Calculated properties

Q: What does HISS give for an Ga3≡As• dangling bond near the HfO2/GaAs(110) interface (1.2 Å into the GaAs from interface 2, the lower (110) face of GaAs against HfO2, total charge +1, reaction: As-H + H in a bond of the channel → bare As + H2) (remark: one path at one site in one model; the bonds that change differ from those named; the H2 is bound to the site; a doubtful saddle; no saddle lies above both ends; a lower spin state wasn't relaxed; not checked against measurements)?
A: The forward barrier is 2.26 eV.